Computed values

mBEEF predicts that TiCuIn in P63/mmc has a density of states within about 0.2 eV of the Fermi level of 0.864 states/eV per atom.

HSE gives Si4GeC3 in Cm a calculated band gap of 0.00 eV.

HSE gives CsRbHfCl4Br2 in I-4m2 a highest zone-centre vibration of the computed cell of 309.9 cm⁻¹.

WC gives RbLi2Sb in R3m a calculated band gap of 0.36 eV.